Computed values

At the transition-state theory on HSE06-D3(BJ)//r2SCAN+rVV10 with a CCSD(T) cluster correction level, the etch step (*Ge)2(*GeBr)GeBr + MeOH(g) → (*Ge)2(*GeBr)Ge(OCH3) + HBr(g) (MeOH replacing Br) on Br-terminated Ge(100)-(2×1) (one Br per dimer atom) (1.28 nm² cell) (remark: r2SCAN+rVV10 missed its lab check on barriers; the saddle may be that of another motion) shows a log10 of the rate of crossing the barrier in s⁻¹ (from the gas at 1 Torr, per free site, 25 °C) of -13.0, a log10 of the rate of crossing the barrier in s⁻¹ (from the gas at 1 Torr, per free site, 250 °C) of -7.1, a log10 of the rate of crossing the barrier in s⁻¹ (from the gas at 1 Torr, per free site, 600 °C) of -3.8, a log10 of the rate constant of crossing the barrier in s⁻¹ (from the adsorbed state, 25 °C) of -6.6 and a log10 of the rate constant of crossing the barrier in s⁻¹ (from the adsorbed state, 250 °C) of 0.4. At the r2SCAN+rVV10//rev-vdW-DF2 level, the surface reaction MoI2* + H* → MoI* + HI* on the Si-terminated Mo5Si3(110) surface (remark: the same calculation in rev-vdW-DF2 missed its lab check; the path's real top is probably higher; only an estimate, as no saddle converged) shows an activation barrier from the separately adsorbed reactants of 2.95 eV. At the HISS level, Ga-on-Si substitution near the Si3N4/polar GaN interfaces (0.8 Å into the amorphous Si3N4 from interface 2, the N face, (000-1), of GaN against Si3N4, at a site bonded to 4 N) (remark: one site in one model; the same calculation in HSE06 missed its lab check) shows a transition level above valence band of GaN (0/-1) of 1.20 eV. According to ωB97M-V//r2SCAN+rVV10, the C2H4 + chlorinated monoclinic HfO2(-111) system with 2.3 terminal and 6.9 bridging Cl per nm² (coverage 0.76 per nm², intact) (remark: not checked against measurements) has an adsorption energy (negative if bound) of -0.29 eV. According to HSE06 ΔSCF on r2SCAN geometries, a Zn atom (neighbours O at 1.92, 1.93, 1.98 and 2.08 Å; nearest metal Ga at 2.84 Å) in In-Ga-Zn oxide (amorphous, 2:3:1 metal atomic ratio) (defect-free, quenched sample 6) (remark: not checked against measurements; a learned potential made the glass) has a core-level Zn 2p binding-energy shift (relative to its element's mean in the defect-free film) of 0.16 eV. At the RPBE on r2SCAN geometries level, the point defect Cd_C in CW2 in P-31m (the lowest of the inequivalent sites, rich limits set by the pure elements or spontaneous vacancies, ignoring other compounds) (remark: not checked against measurements) shows a solution energy (W-rich, Cd from bulk Cd) of 7.15 eV and a solution energy (C-rich, Cd from bulk Cd) of 7.25 eV. At the r2SCAN meta-GGA level, Ca on Al's site next to Ca on Al's site in wurtzite AlN in P63mc (in its lowest form at each charge) (remark: the spin is unsure; not checked against measurements) shows a lowest principal value of the elastic dipole (positive if it expands the crystal) (charge +1, Fermi level at the valence band top) of 28.8 eV, a middle principal value of the elastic dipole (positive if it expands the crystal) (charge +1, Fermi level at the valence band top) of 32.1 eV and a highest principal value of the elastic dipole (positive if it expands the crystal) (charge +1, Fermi level at the valence band top) of 34.0 eV. According to DD-PBE0 on HSE06 geometries, the B_Si-Mg_Si complex in 4H-CSi (4H polytype, charge 0, spin 3/2, on the quasi-cubic site of Si and the quasi-cubic site of Si, about C1 symmetry, nucleus: Si with 4 C at 1.88 to 1.90 Å, 1.88 Å from the atom with the most spin) (remark: the ground state is unsure; the isotropic part lacks core polarization) has an isotropic ²⁹Si hyperfine coupling a of 10.8 MHz and an axial ²⁹Si hyperfine coupling b (A∥ = a + 2b) of -0.43 MHz. At the r2SCAN+rVV10 level, the band of the bend of SiH bonded to Ge and two Si (mixed with the bend of SiH bonded to three Si; 2 modes per cell) beside the reacting site before the step SiH2Cl2(g) → SiH2Cl* + Cl* (at two bonded surface atoms (bare Si and bare Ge)) on (110)-oriented silicon with hydrogen surface termination outside the reaction site (1.3 nm² cell) shows a harmonic wavenumber (intensity-weighted mean) of 615 cm-1 and a harmonic wavenumber with D in place of H of 455 cm-1. According to HSE06-D3(BJ) on r2SCAN+rVV10 geometries, one H atom on free-standing graphene with a divacancy whose 4 rim atoms are replaced by N (remark: barely checked against measurements) has a binding energy (at its deepest site, against the free atom, positive if bound) of 3.92 eV, an energy relative to ½ H2 (at its deepest site) of -1.66 eV and an energy relative to an adatom on the pristine sheet (at its deepest site) of -3.14 eV. At the harmonic transition-state theory on optB88-vdW//rev-vdW-DF2 level, Ir(acac)3* ⟶ Ir(CH3C(O)CC(CH3)O)(acac)2* + H* over Ir(211) at a precoverage of 2.2 B nm⁻² (1.82 nm² cell, acac: acetylacetonate) (remark: the same calculation in rev-vdW-DF2 missed its lab check on clean surfaces' barriers; may be too fast, as any rise to the separated fragments isn't counted) shows a log10 of the forward rate constant in s⁻¹ (200 °C) of 3.0, a log10 of the forward rate constant in s⁻¹ (300 °C) of 4.8, a log10 of the forward rate constant in s⁻¹ (400 °C) of 6.1 and a log10 of the reaction probability per collision from the gas (300 °C) of 0.0. At the r2SCAN-D4//ωB97X-D3(BJ) level, the gas-phase ligand exchange PtF6 + SiCl4 → PtClF5 + SiCl3F (remark: not checked against measurements; DFT didn't confirm the whole path; strong spin-orbit coupling is left out) shows a transition-state enthalpy at 298 K (relative to the separated reactants, triplet path, step 2 of 2) of 6.8 kJ/mol.